{"compound": "gaseous SbOF⁺", "system": "doublet, cation of: fluorooxoantimony", "method": "ωB97X-D3(BJ)", "Sb-O distance [Å]": 1.914, "Sb-F distance [Å]": 1.845, "F-Sb-O angle [degrees]": 93}
{"compound": "the third transition state in the aqueous cleavage of the Sb-O bond of Sb(OH)2-OSb(OH)2 (a cluster model of the native oxide of a III-V compound of Sb) by F⁻", "system": "3 further explicit waters, etchant at 1 mol/L, associative path; at this point: H transfer", "method": "B3LYP-D4/C-PCM", "Sb-O distance (bond to the leaving group) [Å]": 2.546, "magnitude of the imaginary frequency [cm-1]": 779}
{"compound": "gaseous SbOF2⁺", "system": "triplet, cation of: difluorooxoantimony", "method": "ωB97X-D3(BJ)", "remark": "a ground state's spin is unsure", "Sb-O distance [Å]": 2.467, "Sb-F distance (center to ligand) [Å]": 1.850, "F-Sb-F angle [degrees]": 96, "smallest F-Sb-O angle [degrees]": 81, "largest F-Sb-O angle [degrees]": 82}